{"compound": "diamond cubic silicon", "system": "cobalt in an interstitial position complexed with zinc on a lattice site, total spin moment of 1 μB in the 0 charge state and 2 μB in the -1 charge state", "method": "DD-r2SCAN", "remark": "the spin is unsure", "configuration coordinate displacement ΔQ for the 0/-1 transition [amu^½ Å]": 1.46, "largest atom displacement on changing charge state, 0/-1 [angstrom]": 0.10}
{"compound": "amorphous In-Ga-Zn-O (In:Ga:Zn = 5:1:6)", "system": "O atom (bonded to 2 In and 2 Zn at 1.97 to 2.33 Å), quenched sample no. 5, free of defects", "method": "r2SCAN meta-GGA", "remark": "such values missed their lab check; a learned potential made the glass; the sign means little, as η is near 1", "¹⁷O quadrupolar coupling constant C_Q [MHz]": -2.96, "electric-field-gradient (EFG) asymmetry η": 0.93}
{"compound": "the reaction 1/2 [RuCl2(CO)3]2(g) + Zn(C2H5)2(g) → Ru(s) + ZnCl2(g) + C2H4(g) + C2H6(g) + 3 CO(g)", "method": "RPBE//rev-vdW-DF2", "remark": "this method missed its lab check, putting depositions too far uphill", "electronic contribution to the reaction energy [eV]": 1.06, "reaction free energy ΔG(T = 200 °C, pi = 1 bar for each gas) [eV]": -2.21, "reaction free energy ΔG(T = 300 °C, pi = 1 bar for each gas) [eV]": -2.84, "reaction free energy ΔG(T = 400 °C, pi = 1 bar for each gas) [eV]": -3.45}
{"compound": "rock salt magnesium oxide", "system": "substitutional boron on the magnesium site, total spin moment of 1 μB in the 0 charge state and 0 μB in the -1 charge state", "method": "HISS", "remark": "a lower electronic state was found; such values missed their lab check", "E_opt (vertical), electron photoionization to the conduction band from charge -1 [eV]": 3.90, "Eem^vert (h⁺ capture, initial q = -1) [eV]": 3.91}